FeSn2 (space group I4/mcm), -2.4% biaxial strain in the (001) plane, other dimensions held; PET-OMat-S (machine-learned potential); energy relative to the unstrained cell 14.86 meV/atom; mean in-plane stress, positive in tension -5.688 GPa
Hf5Mn4Cu (space group P4/mmm); PBEsol; lowest optical phonon at the zone centre (negative if imaginary) 33.88 cm⁻¹